First-principles data

Calculations on a neutral Si vacancy (next to 4 Ge) in SnSi4CGe4 [I-4m2] (50-atom cell, from the pure elements) with hybrid DFT (HSE06) (remark: doubtful: it includes the strain energy of another functional's geometry) yield a formation enthalpy of -0.11 eV.